{"compound": "SiH2(SiH3)-F + H2O (aqueous Si-F cleavage assisted by HF, cluster model of halogen-etched Si)", "system": "1 M etchant, 3 more waters treated explicitly, associative channel", "method": "ωB97M-V/SMD//B3LYP-D4", "remark": "this method missed its lab check", "relative electronic energy of the pre-reactive complex (separated reactants set to zero) [kJ mol⁻¹]": -28.4, "electronic energy ΔE of the addition intermediate referenced to the free reactants [kJ mol⁻¹]": -27.9, "TS2 electronic energy referenced to the free reactants (Si-F bond-breaking step involving 2 H transfers) [kJ mol⁻¹]": 6.6, "electronic energy of the post-reaction complex with respect to the separated reactants [kJ mol⁻¹]": -5.9}
{"compound": "interstitial O in amorphous In-Zn-O with an In/Zn atomic ratio of 1/1", "system": "at a site where it rests at charge 0 as a peroxide ion, with O bonded to Zn at 2.04 Å, In at 2.19 Å, In at 2.21 Å, and O bonded to Zn at 2.16 Å, In at 2.23 Å, Fermi level at the conduction band minimum, against ½O2", "method": "r2SCAN meta-GGA", "remark": "a learned potential made the glass; not checked against measurements, and a related check on crystals missed; one site in one model; in a larger cell the conduction band may take its electrons", "E^f (q = -2) [eV]": -0.23}
{"compound": "OH adsorbed on a free monolayer of WSe2", "system": "coverage 0.66 per nm², intact", "method": "rev-vdW-DF2//r²SCAN+rVV10", "remark": "not checked against measurements", "adsorption energy (negative if bound) [eV]": -0.81}
{"compound": "AlMo3", "space_group": "Pm-3n", "system": "random vacancies on the Mo sublattice, 6.2 defects per 100 lattice sites, i.e. 8% of the Mo sublattice", "method": "GGA-PBEsol", "minimum Al–Al nearest-neighbor distance [angstrom]": 3.93, "closest Al···Mo contact [angstrom]": 2.62, "minimum Mo–Mo nearest-neighbor distance [angstrom]": 2.34}
{"compound": "amorphous indium gallium zinc oxide with an atomic ratio of In:Ga:Zn = 4:1:1", "system": "H atom (neighbours Zn at 1.77 Å (which has 4 O), In at 1.81 Å (5 O); nearest O at 2.45 and 2.52 Å) at interstitial H (charge -1; as H on metal; nearest metals Zn at 1.8 Å, In at 1.8 Å, In at 2.8 Å, Ga at 2.9 Å and In at 3.0 Å)", "method": "LAK on r²SCAN geometries", "remark": "such values missed their lab check, which had only other elements; a learned potential made the glass; usually not the lowest form at this charge", "C_Q(²H) [MHz]": 0.080, "electric-field-gradient (EFG) asymmetry η": 0.03}
{"compound": "monoclinic ZrO2", "system": "N interstitial defect (N_i), charge 0, spin 1/2, about C1 symmetry, nucleus: N with 1 O at 1.38 Å and 3 Zr at 2.20 to 2.74 Å, part of the defect and with the most spin", "method": "r²SCAN on HSE06 geometries", "remark": "this charge is never the stable one", "C_Q(¹⁴N) [MHz]": -5.89, "atomic spin population (Voronoi partitioning) [electrons]": 0.681}
{"compound": "YCoAl2", "space_group": "Cmcm", "system": "r2SCAN structure, axes a < c < b", "method": "r²SCAN with spin–orbit coupling + Boltzmann transport with a constant relaxation time", "remark": "the same calculation in r2SCAN missed its lab check on Hall coefficients for a constant mean free path", "weak-field ordinary Hall coefficient at 295 K with the magnetic field along the a axis [×10⁻¹⁰ m³/C]": -1.39, "ordinary Hall coefficient R_0 at 295 K in a weak field parallel to b (negative for electron-like carriers) [×10⁻¹⁰ m³/C]": 2.37, "low-field ordinary Hall coefficient R_H at 295 K for B ∥ c [×10⁻¹⁰ m³/C]": -1.29, "ordinary Hall coefficient R_0 in the weak-field limit at 295 K, averaged over directions (negative for electron-like carriers) [×10⁻¹⁰ m³/C]": -0.101}
{"compound": "amorphous Al2O3 with 7.2 OH/nm²", "system": "reaction [CHO2]* + Mo(CO)6 → [CHO2]Mo(CO)5* + CO at a full inhibitor layer of HCOOH (bound by HCOOH + OH* → CHO2* + H2O; 4.5 per nm²), 1.11 nm² surface unit cell, gas-phase pressure of 10 Pa", "method": "transition-state theory on rev-vdW-DF2//r²SCAN+rVV10", "remark": "not checked against measurements; one patch of a glass that a learned potential made; the slab has a lower form; with estimated vibrations", "Arrhenius activation energy at 250 °C, relative to the adsorbed state [eV]": 1.26, "base-10 logarithm of the unimolecular rate constant from the adsorbed state in s⁻¹ at 250 °C": 0.6, "log10(k_−1/s⁻¹) for the reverse step at 250 °C": 7.5, "log10 of the reaction probability per surface collision at 250 °C": -12.8}
{"compound": "Pd_4 on NH-terminated TiN(111), NH filling every site of the next N layer", "system": "best structure from the search, no reaction with the substrate", "method": "GGA-PBEsol", "remark": "the same calculation in r2SCAN+rVV10 missed its lab check; an idealized termination", "binding energy per atom relative to isolated adatoms (positive = bound) [eV]": 0.89, "E_detach (one atom to an isolated adatom) [eV]": 1.77, "ΔE per atom relative to bulk metal [eV]": 1.97, "binding energy per atom relative to free atoms (positive = bound) [eV]": 2.47, "splitting energy into 2-atom + 2-atom adsorbed clusters [eV]": 2.39}
{"compound": "titanium–tungsten neutral-atom pair in isolation", "system": "most stable electronic state found, E = 0 for the dissociated atoms", "method": "scalar-relativistic r²SCAN", "remark": "not checked against measurements", "interaction energy ΔE_int at 0.7 Å [eV]": 639.9, "interaction energy ΔE_int at 0.8 Å [eV]": 365.5, "interaction energy ΔE_int at 0.9 Å [eV]": 212.0}
{"compound": "reaction (Cp)* → cyclo[CCHCHCHCH]* + H* on Si-terminated CoSi2(111) precovered with 16.1 Si per nm²", "system": "supercell area of 1.12 nm²", "method": "optB88-vdW//rev-vdW-DF2", "remark": "not checked against measurements", "surface reaction energy ΔE, each adsorbate in its own cell [eV]": 0.29}
{"compound": "amorphous In-Ga-Zn oxide (In:Ga:Zn = 3:1:2)", "system": "O atom (bonded to 1 In, 1 Ga and 2 Zn; 2.77 Å from the defect) at an O vacancy holding one H (charge +1; as H on metal; the missing O was bonded to 1 In and 3 Zn; nearest metals Zn at 2.0 Å, In at 2.1 Å, Zn at 2.4 Å, Zn at 2.5 Å and Zn at 3.4 Å)", "method": "r2SCAN meta-GGA", "remark": "not checked against measurements; a learned potential made the glass; without the cell's charged background, about 0.2 eV higher per unit of positive charge; with the core hole its sign may differ", "initial-state O 1s core-level binding energy shift relative to the O average in the defect-free film [eV]": 0.15, "initial-state O 1s core-level shift (CLS) from the same atom's binding energy in the pristine structure [eV]": 0.31}
{"compound": "substitutional Pd atom in the top layer of Ir(111)", "method": "r²SCAN+rVV10 on rescaled rev-vdW-DF2 geometries", "remark": "the same calculation in rev-vdW-DF2 missed its lab check on pure metals", "substitution energy of Pd for Ir relative to bulk Pd and bulk Ir [eV]": -0.15, "E_segr from a like site at 4.4 Å depth to this site (negative if exothermic) [eV]": -0.58}
{"compound": "O-site Cl dopant in amorphous InGaZnO (In/Ga/Zn = 1/1/4)", "system": "charge +1, as a chloride ion, with Cl bonded to Ga at 2.50 Å, Zn at 2.60 Å, In at 2.63 Å, Zn at 2.70 Å", "method": "r2SCAN meta-GGA", "remark": "a learned potential made the glass", "harmonic frequency of the defect's highest localized mode with the host clamped [1/cm]": 231, "atoms-in-molecules (AIM) charge on that chlorine atom [e]": -0.67}
{"compound": "ZnGaInO4", "space_group": "P2/m", "system": "H–O complex (H_i–O_i), Ga and Zn ordered in rows, charge +1, C1 symmetry, atom: the defect's H, with 1 O as neighbours", "method": "r2SCAN meta-GGA", "ω_E (stiffest axis, all other atoms clamped) [1/cm]": 3197, "ν̃_E (intermediate-stiffness axis, all other atoms fixed) [1/cm]": 1032, "Einstein wavenumber along the softest principal axis (all other atoms fixed) [1/cm]": 927}
{"compound": "a-SiO2/a-InGaZnO4 stack", "system": "O atom (bonded to 1 H at 1.00 Å, 1 Si at 1.68 Å and 1 Ga at 2.15 Å; bonded to the added H; 0.6 Å into the amorphous InGaZnO4 from the interface) at interstitial H (charge +1; at the interface) in a stack", "method": "r²SCAN ΔSCF on HSE06 geometries", "remark": "atoms' shifts narrowly missed their lab check; one small model of the interface; includes a wider rearrangement of the stack", "XPS binding-energy shift of O 1s from the same atom's defect-free value [eV]": 1.38}
{"compound": "clean copper (111) surface", "system": "inhibitor layer of benzaldehyde (bound by benzaldehyde → C7H5O* + ½ H2), surface cell area 1.48 nm²", "method": "optB88-vdW//r²SCAN+rVV10", "remark": "r2SCAN+rVV10 missed its lab check on layers' densities and losses; the full layer is unfavourable at 200 °C and 100 Pa; this layer may not form", "areal density at saturation (limit: no sites left, or further molecules bound more than 0.5 eV less strongly than the first) [molecules per nm²]": 4.7}
{"compound": "amorphous Ga2O3", "system": "O atom (neighbours Ga at 1.86 Å (which has 5 O), Ga at 1.89 Å (4 O), Ga at 1.91 Å (5 O); 2.31 Å from the defect) at an O vacancy (charge +2; the missing O was bonded to 4 Ga; nearest metals Ga at 1.9 Å, Ga at 2.1 Å, Ga at 2.4 Å, Ga at 2.6 Å and Ga at 3.1 Å)", "method": "LAK ΔSCF on r²SCAN geometries", "remark": "not checked against measurements; a learned potential made the glass; without the cell's charged background, about 0.2 eV higher per unit of positive charge", "O 1s core-level binding energy shift relative to the O average in the defect-free film [eV]": 0.40}
{"compound": "Al", "space_group": "Fm-3m", "system": "substitutional Mg dopant (Mg_Al)", "method": "RPBE", "remark": "the same calculation in PBEsol missed its lab check", "principal value of the isotropic elastic dipole tensor, P (positive = expansive) [eV]": 2.6}
{"compound": "SiH2SiH2 adsorbed on Ni-terminated δ-Ni2Si(100) (axes b < a < c)", "method": "RPBE//rev-vdW-DF2", "remark": "the same calculation in rev-vdW-DF2 missed its lab check", "formation energy w.r.t. SiH4(g) + H2(g) [eV]": -1.68}
{"compound": "one Cr atom on free-standing monolayer 1H-MoTe2 with O in place of one Te of the upper face", "method": "RPBE on r²SCAN+rVV10 geometries", "remark": "not checked against measurements; a trap on the path costs more to leave; assumes that the spin changes freely", "E_a for penetration of the sheet from above, from the landing site [eV]": 1.07, "penetration barrier from below, relative to the landing site [eV]": 0.84}
{"compound": "dissociation of adsorbed AlClI3 into AlClI2* and I* on Al-terminated Al3Ta(110)", "method": "rev-vdW-DF2", "remark": "this method puts whole depositions too far uphill; a bond is so stretched that an adsorbate may be little more than its pieces", "surface reaction energy ΔE, each adsorbate in its own cell [eV]": -0.72}
{"compound": "Si(111), with one H on each top Si atom", "system": "etch step (*Si)3SiH + H2O(g) + H2O(g) → (*Si)2SiH(OH) + *SiH + H2O(g) (H2O breaking the Si-Si back bond, with a second H2O as the proton's relay), 1.15 nm² cell", "method": "r²SCAN+rVV10", "remark": "not checked against measurements", "combined adsorption energy of the two reactant molecules before reaction (negative = exothermic) [eV]": -0.49, "net reaction energy including product desorption, relative to the separated reactants [eV]": 0.10, "energy change from the separated reactants to the products as adsorbed, desorption not included [eV]": -0.27, "product desorption energy [eV]": 0.38}
{"compound": "face-centered cubic Co", "system": "substitutional Ti dopant (Ti_Co)", "method": "GGA-PBEsol", "remark": "the same calculation in RPBE missed its lab check", "principal value of the isotropic elastic dipole tensor, P (positive = expansive) [eV]": 4.5}